crystal, space group, system, functional, remark, result
ordered Hf0.5Zr0.5N, P-6m2, "(11-20)-oriented surface, 6.2 Å film", GGA-PBE, doubtful: it includes the strain energy of another functional's geometry, γ_surf 2.68 J/m²
ordered LiAl0.5In0.5Se2, I-4, -, GGA-PBEsol, -, electron effective mass m* 0.25 m₀